First-principles data

## Li$_5$NCl$_2$ (space group #71)
TASK results
remark: doubtful
directionally averaged hole effective mass (harmonic mean): 5.108 m_0

## C$_6$H$_{16}$I$_2$N$_2$Pd (space group #15), at 4 GPa
r²SCAN-L results
remark: doubtful
directionally averaged hole effective mass (harmonic mean): 1.748 m_0

## Sc2S2Te (space group Immm), +1.5% biaxial strain in the (001) plane
DFT-r2SCAN results
directionally averaged hole effective mass (harmonic mean): 0.304 m_0
energy difference ΔE with respect to the unstrained lattice: 4.475 meV atom⁻¹
mean biaxial stress (tension positive): 1.945 GPa

## C7H7NO3Te (space group P-1)
r²SCAN+D3(BJ) results
remark: doubtful
directionally averaged hole effective mass (harmonic mean): 1.917 m_0

## C2N2Te2 (space group P212121), at 1 GPa
HSE06+D3 results
remark: doubtful
directionally averaged hole effective mass (harmonic mean): 2.445 m_0

## α-NiMoO4 (space group C2/m), +1.6% biaxial strain in the (100) plane
r²SCAN+rVV10 results
remark: doubtful
directionally averaged hole effective mass (harmonic mean): 3.773 m_0

## In$_3$Al$_3$P$_4$As$_2$ (space group #156), +2% biaxial strain in the (0001) plane
DFT-r2SCAN results
directionally averaged hole effective mass (harmonic mean): 0.276 m_0
energy difference ΔE with respect to the unstrained lattice: 9.139 meV atom⁻¹
mean biaxial stress (tension positive): 2.998 GPa

## PNS$_2$Cl$_6$ (space group #71)
r²SCAN+D3(BJ) results
directionally averaged hole effective mass (harmonic mean): 1.317 m_0

## AlBiO$_3$ (space group #12)
TASK results
directionally averaged hole effective mass (harmonic mean): 1.783 m_0
50th-percentile optical transition energy: 8.082 eV

## Zn4Be3Se3Te4 (space group R3m)
DFT-PBEsol results
directionally averaged hole effective mass (harmonic mean): 0.311 m_0

## ordered ZrPtSn$_{0.25}$Ge$_{0.25}$Si$_{0.5}$ (space group #6), -2.4% uniaxial strain along [001]
DFT-r2SCAN results
directionally averaged hole effective mass (harmonic mean): 0.411 m_0
energy difference ΔE with respect to the unstrained lattice: 6.901 meV atom⁻¹
uniaxial stress (tension positive): -4.652 GPa

## HfSn2S2Se4 (space group P3m1)
rev-vdW-DF2 results
directionally averaged hole effective mass (harmonic mean): 0.603 m_0
G$_{Hill}$: 20.43 GPa
Young's modulus (Voigt–Reuss–Hill average): 50.89 GPa
C$_{11}$: 113.1 GPa
C$_{12}$: 27.60 GPa

## AgZnNbO4 (space group C2), C2 order
AM05 results
remark: doubtful
directionally averaged hole effective mass (harmonic mean): 3.410 m_0

## Mg$_2$AgAlTe$_4$ (space group #121), -1.5% biaxial strain in the (100) plane
BEEF-vdW results
directionally averaged hole effective mass (harmonic mean): 0.426 m_0
energy difference ΔE with respect to the unstrained lattice: 1.858 meV atom⁻¹
mean biaxial stress (tension positive): -0.614 GPa

## SnSeO (space group #144), +0.5% biaxial strain in the (0001) plane
DFT-r2SCAN results
directionally averaged hole effective mass (harmonic mean): 1.377 m_0
energy difference ΔE with respect to the unstrained lattice: 0.048 meV atom⁻¹
mean biaxial stress (tension positive): 0.171 GPa

## ordered Mg$_{0.4}$Cd$_{0.4}$Zn$_{0.2}$S (space group #1), P1 order with 60% unlike pairs
DFT-r2SCAN results
directionally averaged hole effective mass (harmonic mean): 0.569 m_0
relative energy vs. Cm ordering: -1.956 meV atom⁻¹

## Sr$_2$Sc$_2$O$_5$ (space group #123), -1% uniaxial strain along [100]
SCAN+rVV10 results
remark: doubtful
directionally averaged hole effective mass (harmonic mean): 1.163 m_0

## Ba$_2$LuBiO$_6$ (space group #12)
DFT-PBEsol results
remark: doubtful
directionally averaged hole effective mass (harmonic mean): 1.090 m_0

## ordered Cu$_2$Cd$_{0.5}$Hg$_{0.5}$Br$_4$ (space group #38)
GFN1-xTB (tight binding) results
remark: doubtful
directionally averaged hole effective mass (harmonic mean): 3.619 m_0

## C$_8$H$_8$N$_2$O$_2$ (space group #15), at 3 GPa
r²SCAN+rVV10 results
remark: doubtful
directionally averaged hole effective mass (harmonic mean): 2.729 m_0

## calcium squarate (space group #141), +1.6% uniaxial strain along [100]
DFT-r2SCAN results
remark: doubtful
directionally averaged hole effective mass (harmonic mean): 3.471 m_0

## yttrium tantalate (space group #115), on the lattice of BiTaO4
mBJ results
directionally averaged hole effective mass (harmonic mean): 2.056 m_0

## MgAg$_2$SiTe$_4$ (space group #121), -1.5% uniaxial strain along [110], other dimensions held
DFT-r2SCAN results
directionally averaged hole effective mass (harmonic mean): 0.289 m_0
energy difference ΔE with respect to the unstrained lattice: 1.534 meV atom⁻¹
uniaxial stress (tension positive): -1.035 GPa

## scheelite-type zirconium germanate, +6.75% shear strain between [100] and [001]
vdW-DF results
remark: doubtful
directionally averaged hole effective mass (harmonic mean): 1.364 m_0

## C$_{20}$H$_{16}$Br$_2$ (space group #2), +1.6% biaxial strain in the (001) plane
r²SCAN+D3(BJ) results
remark: doubtful
directionally averaged hole effective mass (harmonic mean): 5.532 m_0

## arsenic monoselenide (space group #14), +2% uniaxial strain along [010], other dimensions held
r²SCAN+D3(BJ) results
directionally averaged hole effective mass (harmonic mean): 0.848 m_0

## ordered CuIn$_{0.5}$Ga$_{0.5}$S$_2$ (space group #121), at 1.5 GPa
DFT-r2SCAN results
directionally averaged hole effective mass (harmonic mean): 0.374 m_0

## Be$_3$HgS$_4$ (space group #215)
PBEsol+D3(BJ) results
directionally averaged hole effective mass (harmonic mean): 0.561 m_0
G$_{Hill}$: 38.73 GPa
Young's modulus (Voigt–Reuss–Hill average): 101.7 GPa
C$_{11}$: 129.7 GPa
C$_{12}$: 71.00 GPa

## wolframite indium tantalate, +2% biaxial strain in the (010) plane
DFT-r2SCAN results
remark: doubtful
directionally averaged hole effective mass (harmonic mean): 4.271 m_0

## SbCl5 (space group P63/mmc), at 0.5 GPa
PBEsol+D3(BJ) results
remark: doubtful
directionally averaged hole effective mass (harmonic mean): 4.149 m_0

## BiSbO4 (space group I41/amd)
DFT-r2SCAN results
directionally averaged hole effective mass (harmonic mean): 0.715 m_0
G$_{Hill}$: 36.95 GPa
Young's modulus (Voigt–Reuss–Hill average): 100.6 GPa
C$_{11}$: 199.8 GPa
C$_{12}$: 49.19 GPa

## Pb4Cd2O4BrCl3 (space group P1), +0.75% biaxial strain in the (010) plane
rVV10 results
directionally averaged hole effective mass (harmonic mean): 1.343 m_0
energy difference ΔE with respect to the unstrained lattice: 0.579 meV atom⁻¹
mean biaxial stress (tension positive): 0.559 GPa